Simulation summary

Task: estimate the DFT (PBEsol) result for a neutral phosphorus vacancy ($\mathrm{V_{P}}$) in GaIn$_2$P$_2$As (#164) (supercell size: 24 atoms).
Answer: N(E) within ~0.4 eV of E$_F$ 0.377 states/eV per atom

Task: estimate the MACE-MPA-0+D3(BJ) (machine-learned potential) result for Ti2HgCl4 (C2/m).
Answer: enthalpy of formation -1.40 eV/atom